Calculated properties

## K2NdP2S7 (P21/c), (10-3) surface, ending in KS (out of K4S8) over half a plane of S, PS, Nd, P, half a plane of S, K3S7 (out of K4S8) and 2 S
r2SCAN+rVV10 results
surface energy γ: 0.3 J/m²

## Fe6Ge2Si (P-62m), (0001) slab, Fe3Si termination above Fe3Ge2
r2SCAN meta-GGA results
WF: 3.9 eV